Calculated properties

crystal  symmetry  case  method  remark  result
aluminium antimonide  F4̄3m, No. 216  point defect As_{Sb}  DFT-HSE06  -  sole stable charge state 0.00 e
N-doped Si (Fd-3m, 9.2×10²⁰ cm⁻³, 1.85 at.% substitutional N)  -  periodic dopant array, charge state q = 0, cell fixed to the undoped r2SCAN lattice, local symmetry 3m, no SOC  LAK on r2SCAN geometries  not checked against measurements; another form is close in energy, and other methods may prefer it  calculated mean energy of the minority-spin in-gap impurity band above the valence band maximum 1.08 eV; calculated lower edge of the minority-spin impurity band in the gap relative to the VBM 0.44 eV; calculated upper edge of the minority-spin impurity band in the gap, measured from the valence band maximum 1.39 eV; band filling of the minority-spin impurity states in the gap 0.0 %; N-projected weight of the in-gap impurity band (minority spin) 13 %; contribution of the atoms neighboring N to the minority-spin in-gap impurity band 35 %
third transition state for Si–O bond cleavage in Si(OH)₃-OSi(OSiH₃)₃ (SiO₂ cluster model) by HF in water  -  3 further explicit waters, etchant at 1 mol/L, associative path; at this point: Si-O breaks and H transfer  B3LYP-D4/C-PCM  -  d(Si–O) for the bond to the leaving group 1.920 angstrom; abs(ν_imag) 557 cm-1
InAl7N8  Cm  interstitial Ru, an ordered alloy, with the pure elements as reservoirs  r2SCAN with HSE06 band edges  a lower state may be missing; an unsure finite-size correction; not converged with the cell's size; not checked against measurements  formation energy for EF in the middle of the band gap 5.92 eV; favoured charge state with the Fermi energy at the middle of the band gap 2 e
a-SiO₂, surface OH number density = 4.1 per nm²  -  etch step (*O)3SiF + HCl(g) → (*O)2SiClF + *OH (HCl breaking the Si-O back bond), initial first coordination shell of one Si: F at 1.58 Å and O at 1.60, 1.61, 1.63 Å, in-plane cell area 1.45 nm²  r2SCAN+rVV10  one patch of a glass that a learned potential made; one site of one small amorphous model; the reference surface relaxed to a lower form; the surface is metastable, as it has a lower form  Bader charge of the reacting O atom at the transition state -1.57 e; Bader charge of the reacting Si atom at the transition state 3.32 e; Bader charge of the reacting Cl atom at the transition state -0.69 e; Bader charge of the reacting H atom at the transition state 0.64 e
amorphous Ga-Zn oxide (Ga:Zn = 1:1)  -  Zn atom (bonded to 4 O; 2.74 Å from the defect) at an O vacancy (charge 0; the missing O was bonded to 1 Ga and 3 Zn; nearest metals Ga at 1.6 Å, Zn at 1.8 Å, Zn at 2.5 Å, Zn at 2.7 Å and Ga at 3.6 Å)  LAK on r2SCAN geometries  such values missed their lab check; a learned potential made the glass  electric quadrupole interaction constant C_Q(⁶⁷Zn) 25.8 MHz
ZB indium(III) arsenide  -  point defect Fe_{In}, neutral defect with 5 unpaired electrons  DFT-HSE06  one k-point may split these falsely by several percent  Fe self-force constant along the softest principal axis 7.5 eV/Å²; intermediate principal on-site spring constant k_mid of iron 7.5 eV/Å²; on-site force constant of Fe along the stiffest direction 7.8 eV/Å²
thermal atomic layer deposition of Mo on Mo(110) using MoO₂Cl₂ and 1,3-cyclohexadiene  -  doses: 10 Pa for 2 s then 100 Pa for 10 s, with 5 s purges, chd: 1,3-cyclohexadiene  a mean-field microkinetic model on RPBE//rev-vdW-DF2 (worse than guessing on published processes)  this model missed its lab check; saturation is unsure, as dense layers rebuild the surface; no growth of Mo; that may be false, as this functional puts deposition too far uphill  net growth per cycle (GPC) of Mo at 100 °C 0.00 atoms/nm²; net growth per cycle (GPC) of Mo at 200 °C 0.00 atoms/nm²; net growth per cycle (GPC) of Mo at 300 °C 0.00 atoms/nm²; net growth per cycle (GPC) of Mo at 400 °C 0.00 atoms/nm²
O₂ as a molecular interstitial in an amorphous Ga₂O₃ matrix  -  mean over sites next to voids  DFT-HSE06  a learned potential made the glass; not checked against measurements, and a related check on crystals missed  (0/2-) CTL below the CBM 1.02 eV; (0/-) CTL below the CBM 0.89 eV; (-/2-) CTL below the CBM 1.15 eV
non-crystalline TiO₂ with 4.1 surface OH groups per square nanometer  -  Mo(CO)6 adsorbed, A = 1.46 nm² per cell  transition-state theory on r2SCAN+rVV10  not checked against measurements; one patch of a glass that a learned potential made  Ea(molecular desorption, 250 °C) in the Arrhenius rate law 0.60 eV; log10 of the desorption prefactor of the molecularly adsorbed species in s⁻¹ at 250 °C 16.9; decadic logarithm of the molecular desorption rate constant in s⁻¹ at 150 °C 9.7; decadic logarithm of the molecular desorption rate constant in s⁻¹ at 250 °C 11.1; decadic logarithm of the molecular desorption rate constant in s⁻¹ at 350 °C 12.0; decadic logarithm of the molecular desorption rate constant in s⁻¹ at 450 °C 12.6
F⁻-induced rupture of the Si–Si bond in the model SiGe cluster SiH₂(OH)-Si(GeH₃)₃ in water  -  with 3 extra explicit water molecules and 1 M etchant, via an associative route  ωB97M-V/SMD//B3LYP-D4  this method missed its lab check  gas-phase electronic energy component of the Gibbs free energy of activation at 25 °C -113.1 kJ mol⁻¹; implicit solvation contribution to the free energy barrier at 25 °C 78.2 kJ mol⁻¹; zero-point energy contribution to the Gibbs free energy of activation at 25 °C 11.4 kJ mol⁻¹; thermal enthalpy component of the free energy barrier at 25 °C -3.0 kJ mol⁻¹; −TΔS‡ at 25 °C 65.1 kJ mol⁻¹
copper  Fm3̄m, No. 225  point defect Sᵢ, lowest-energy site, S coordinated by 6 Cu, relative to gas-phase S₂  PBEsol on rescaled r2SCAN geometries  not checked against measurements  solution energy E_sol excluding zero-point energy 1.90 eV; ΔE_sol (with r2SCAN ZPE correction) 1.94 eV